Formula; Symmetry; Method; Remark; Heat of formation [eV per atom]; experiment
CuCo4Sc5; P4/mmm; optB88-vdW; doubtful: it includes the strain energy of another functional's geometry; -0.4; -
Mo2WS3Te3; Cm; r2SCAN+rVV10; -; -0.6; -
Co3Ta2; Fdd2; DFT-PBEsol; -; -0.2; -
Zn5Pd; Amm2; PET-OMat-S (machine-learned potential); -; -0.2; -
CrMoC; P3m1; DFT-HSE06; doubtful: it includes the strain energy of another functional's geometry; 0.3; -
RhSrGe3; I4mm; DFT (LDA); doubtful: it includes the strain energy of another functional's geometry; -0.6; -
V2Nb2C3; C2/m; DFT-r2SCAN; -; -0.7; -
Nb3Ta4ZrN8; P3m1; OFR2; -; -1.4; -
WMoPbK2O8; R3m; DFT-HSE06; -; -2.0; -
Zn2SiGeP3Sb; P1; DFT-HSE06; -; -0.2; -
kotulskite (PdTe); -; DFT-HSE06; doubtful: it includes the strain energy of another functional's geometry; -0.5; formation enthalpy -0.195 eV/atom (298 K)
ZnHg3Te4; I-42m; r2SCAN+D3(BJ)-ATM; doubtful: it includes the strain energy of another functional's geometry; -0.3; -